According to HSE06 on r²SCAN geometries, slip by 1/6[11-2] on the (111) plane in AlSb (F-43m, cubic) (in the glide set, beside an intrinsic fault, as in twinning) (remark: not checked against measurements) has an unstable SFE with respect to the perfect crystal, out-of-plane relaxation only of 1155 mJ/m² and a generalized stacking fault energy (GSFE) at the end of the slip path, referenced to the perfect crystal, relaxed only normal to the fault plane of 26.4 mJ/m². At the CCSD(T)//ωB97X-D3(BJ) level, the gas-phase dissociation Ga(iPr) → Ga + iPr (remark: not checked against measurements) shows a D_0 of 2.28 eV. According to r²SCAN+rVV10//rev-vdW-DF2, Nb2P5 (Pnma, orthorhombic) (remark: not checked against measurements) has a free energy of formation from the elements (solid Nb + black phosphorus) at 200 °C, harmonic approximation of -0.639 eV atom⁻¹, a free energy of formation from the elements (solid Nb + black phosphorus) at 300 °C, harmonic approximation of -0.634 eV atom⁻¹ and a free energy of formation from the elements (solid Nb + black phosphorus) at 400 °C, harmonic approximation of -0.629 eV atom⁻¹. At the RPBE//r²SCAN+rVV10 level, the etch step (*O)2SiF2 + CF2(g) → (*O)SiF2-CF2-*O (CF2 inserting into the Si-O back bond) on amorphous SiO2 slab carrying 4.1 F atoms per nm² of surface (at a site with one Si that starts bonded to F at 1.56, F at 1.58, O at 1.60 and O at 1.61 Å, whose 1.61 Å bond breaks, 1.45 nm² cell) (remark: not checked against measurements; one patch of a glass that a learned potential made; one site of one small amorphous model; the surface is metastable, as it has a lower form) shows an adsorption energy ΔE_ads of the unreacted species (more negative = more strongly bound) of 0.41 eV, an energy of reaction (infinitely separated reactants to product) of -0.19 eV and a relative energy of the product at the best site found (separated reactants as zero) of -0.44 eV. At the ωB97M-V/SMD//B3LYP-D4 with no outer waters level, the aqueous conversion of [Al(C6H13NO4)(OH)(H2O)4]²⁺ (octahedral, singlet, ligand bound by 1 carboxyl O, protonated at alcohol O ×2 and amine N) to [Al(C6H12NO4)(H2O)2]²⁺ (octahedral, singlet, ligand bound by 2 alcohol OH, 1 amine N and 1 carboxyl O, protonated at coordinated alcohol O ×2) (balanced by liquid water; ligand, in any protonation state: bicinate) (remark: not checked against measurements) shows a change in standard Gibbs free energy at 25 °C of -14.8 kJ/mol. According to RPBE, a 3-atom Pd cluster on Ru(0001), with a full layer of H in fcc hollows (lowest form found, including any reaction with the surface) (remark: the same calculation in r2SCAN+rVV10 missed its lab check; it reacts with the surface, and a lower structure may well be missing) has an energy gain per atom on clustering of isolated adatoms (positive if clustering is favorable) of 0.42 eV and a per-atom atomization energy of the supported cluster, to free atoms and the bare surface of 2.78 eV. At the harmonic transition-state theory on optB88-vdW//rev-vdW-DF2 level, CH3C(C)CH2* dissociation to CH2CC* + CH3* on β-Mo2N(001) (Mo/N termination) (remark: the same calculation in rev-vdW-DF2 missed its lab check on barriers; the program warned about an electronic state) shows a log10 of the reverse rate constant in s⁻¹ at 300 °C, per site at unit coverages of 4.2. At the RPBE-D3//r²SCAN+rVV10 level, ZnMe2 adsorbed on Si(111), with one H on each top Si atom (coverage 0.87 per nm², intact) (remark: not checked against measurements) shows an E_ads (negative for stable adsorption) of -0.29 eV.